Simulation summary

Experimentally, AgBiS2 (R-3m) has a = 4.07, c = 19.06 Å (β, matildite). Within GGA-PBE, AgBiS2 (space group R-3m) is found to have a lattice constant a of 4.047 Å and a lattice constant c of 19.07 Å.